formula & space group & functional & magnetization M [μ_B/atom] \\
\hline
HfZrSn2O6 & Pc, No. 7 & r2SCAN+rVV10 & 0.00 \\
TlYNbO2 & P1, No. 1 & r2SCAN & 0.00 \\
AgAsTeO6 & P-31c, No. 163 & r2SCAN & 0.00 \\
NiAl2 & P-62m, No. 189 & r2SCAN & 0.00 \\